{"formula": "amorphous SiO2 surface bearing 4.1 OH groups per nm²", "case": "dicarbonyl(cyclopentadienyl)cobalt adsorbed, surface cell area 1.45 nm²", "xc": "r²SCAN+rVV10", "remark": "one patch of a glass that a learned potential made; the slab has a lower form", "change in the cell's dipole moment on adsorption (positive if its positive end points outward) [e Å]": 0.04, "zero-point correction to the adsorption energy [eV]": 0.04, "harmonic entropy of adsorption (250 °C, 1 bar) [J/(mol K)]": -181}
{"formula": "amorphous Si3N4 with 4.3 NH2 and 4.3 NH per nm², carrying the product of N-H* + WF6 → N-WF5* + HF", "case": "H2 adsorbed, 1.16 nm² cell", "xc": "r²SCAN+rVV10", "remark": "one patch of a glass that a learned potential made; the precursor's own reaction is doubtful; the slab has a lower form", "change in the cell's dipole moment on adsorption (positive if its positive end points outward) [e Å]": 0.01, "zero-point correction to the adsorption energy [eV]": 0.05, "harmonic entropy of adsorption (250 °C, 1 bar) [J/(mol K)]": -75}